Simulation summary

When Co(tmeda)(C2H5)Cl adsorbed on Al/Co-terminated CoAl(110) (tmeda: tetramethylethylenediamine) is calculated with rev-vdW-DF2 (remark: the program warned about an electronic state; some starts fell apart, so it may be short-lived), the sum of net atomic Bader charges over the adsorbate is -0.90 e, the change in work function due to adsorption of one adsorbate per 1.6 nm² is -1.49 eV and the highest adsorbate normal-mode frequency (harmonic approximation) is 3063 cm-1.
When the As_Ru defect 4.2 Å beneath the CsCl-type RuSi(110) surface with mixed Ru/Si termination is calculated with RPBE on rescaled rev-vdW-DF2 geometries (remark: the same calculation in rev-vdW-DF2 missed its lab check on pure metals), the E_form(As_Ru) with respect to AsH₃(g) − 3/2 H₂(g) and solid Ru is 3.94 eV.
When N on O's site in amorphous In-Ga-Zn oxide (In:Ga:Zn = 2:2:1) (at an O site originally bonded to Ga at 1.83 Å, Zn at 1.99 Å, In at 2.18 Å) is calculated with HSE06 (relaxed in HSE06) (remark: a learned potential made the glass; not checked against measurements, and a related check on crystals missed; one site in one model), the effective electron–electron correlation energy U is 0.11 eV.
When Ar trapped at a vacancy of Al in NiAl (Pm-3m) (Ar next to 8 Ni and 6 Al) is calculated with PBEsol on rescaled r2SCAN geometries (remark: not checked against measurements; the small cell strains the interstitial, raising its energy; the lone vacancy reconstructs, with one Ni atom moved from its own site to a site of Al), the vacancy trapping energy of interstitial argon neglecting zero-point energy (positive when trapping is favorable) is 5.24 eV and the trapping energy of interstitial argon at the vacancy (positive if trapping is favourable, including r2SCAN zero-point energy) is 5.26 eV.
We ran LAK on r2SCAN geometries on an O atom (bonded to 2 In and 2 Zn at 1.98 to 2.18 Å) in amorphous 5:1:6 indium-gallium-zinc oxide (defect-free, quenched sample 4) (remark: such values missed their lab check; a learned potential made the glass) and found that its ¹⁷O C_Q is 3.28 MHz.
We ran HSE06 on an oxygen divacancy (Vac_{O}–Vac_{O}) in bixbyite Y₂O₃ (charge +1, spin 1/2, about C2 symmetry, nucleus: Y with 5 O at 2.21 to 2.29 Å, 4.15 Å from the atom with the most spin, mean of 2 alike) (remark: hardly checked against measurements for such a metal; the orbital term is left out, and may be large; the isotropic part lacks core polarization) and found that its isotropic hyperfine constant a of yttrium-89 is -18.1 MHz and its anisotropic ⁸⁹Y hyperfine parameter b (A∥ = a + 2b) is -2.98 MHz.
We ran r2SCAN+rVV10 on one CO molecule in amorphous carbon-doped silicon oxide (SiCOH) with a methyl/Si molar ratio of two thirds (represented by Si₂₇C₁₈O₄₅H₅₄) (at one cell's lowest site, centred 2.77 Å from the nearest atom of the undisturbed glass, closest contact C to H 2.60 Å) (remark: not checked against measurements; the glass is a bond-switching model) and found that its binding energy of the dissolved species in the host (free gas as zero, negative if bound) is -0.27 eV and its zero-point correction to the dissolution energy is 0.03 eV.
When RuO4 adsorbed on model ruthenium native oxide, disordered RuO₂ on Ru(0001), OH density 3.8 per nm² (1.57 nm² cell) is calculated with r2SCAN+rVV10 (remark: not checked against measurements; a structure isn't fully relaxed; includes a rearrangement of the surface; its electronic state is in doubt; one patch of a glass that a learned potential made), the molecular adsorption energy, E(surface + molecule) − E(surface) − E(molecule) is -2.51 eV.
When an O atom (bonded to 3 Ga at 1.84 to 1.89 Å) in gallium zinc oxide (amorphous, 1 Ga per 1 Zn) (defect-free, quenched sample 2) is calculated with HSE06 on r2SCAN geometries (remark: such values missed their lab check; a learned potential made the glass), the ¹⁷O C_Q is 6.34 MHz.
When a surface O atom (bonded to H and 2 Al; donating an H bond to O; 2.5 Å below the adsorbate-free surface's top heavy atom) beside intact adsorbed InMe3 on a-Al₂O₃ functionalized with OH at 7.2 groups/nm² (coverage 0.90 per nm²) is calculated with r2SCAN+rVV10 (remark: one small patch, and a learned potential made the glass; the surface is metastable, as it has a lower form; at best metastable, as a reacted form is lower; a bond of the surface opens), the oxygen–hydrogen bond length is 1.02 Å, the distance from O to its nearest bonded Al neighbour is 1.78 Å, the longest O–Al bond length is 1.79 Å and the d(H···O) of the donated H-bond is 1.59 Å.
When an O atom (neighbours Ga at 1.97 Å (which has 5 O), Zn at 2.11 Å (5 O), In at 2.16 Å (5 O), In at 2.33 Å (4 O); 3.54 Å from the defect) at an O vacancy (charge 0; the missing O was bonded to 2 In, 1 Ga and 1 Zn; nearest metals In at 1.9 Å, Zn at 2.0 Å, Ga at 2.0 Å, In at 2.1 Å and Zn at 3.3 Å) in amorphous InGaZnO4 is calculated with LAK ΔSCF on r2SCAN geometries (remark: not checked against measurements; a learned potential made the glass), the O 1s BE shift vs. mean O BE of the defect-free film is 0.31 eV.
We ran ωB97X-D3(BJ) on gaseous GeCl4(NHMe2) (name: tetrachloro(dimethylamine)germanium) and found that its θ_max(Cl–Ge–N) is 179 degrees.
When Ge (Fd3̄m) (in shear on (001) along [110], other stresses relaxed) is calculated with r2SCAN, the lowest phonon frequency at 24.5% shear strain (small-supercell wavevectors, translational modes excluded, negative if imaginary) is 1.81 THz.
When the reaction PCl3 → PCl2* + Cl* (opening one of the surface's Si-Si bonds) on Si(100)-2×1:Cl, with a single Cl on every dimer atom (1.18 nm² cell) is calculated with rev-vdW-DF2//r2SCAN+rVV10 (remark: not checked against measurements), the energy change of reaction from isolated reactants to adsorbed products is 1.07 eV.
We ran r2SCAN on interstitial O in β-Ga2O3 (C2/m) (charge +1, at a 3-fold site of O, C1 symmetry, local vibrational mode: the only one, mainly a stretch of O-O) (remark: its lab check passed, but had no case like this) and found that its harmonic wavenumber shift Δν on substituting ¹⁸O for ¹⁶O at the defect's oxygen site is -32.5 cm-1 and its harmonic ¹⁶O → ¹⁸O isotope shift for an O atom 1.33 Å from the defect O atom is -31.9 cm-1.
When tellurium at the oxygen position in m-HfO₂ (on the O site with 4 Hf neighbours at a mean 2.20 Å, net spin 1 μB at charge +5 and 0 μB at charge +4, in a metastable form at charge +4) is calculated with DD-r2SCAN (remark: it has rearranged away from the named sites; one charge is never the lowest (negative U); an unsure charge correction), the (+5/+4) thermodynamic transition level above the valence band edge is 1.57 eV and the (+5/+4) thermodynamic transition level below the conduction band edge is 5.01 eV.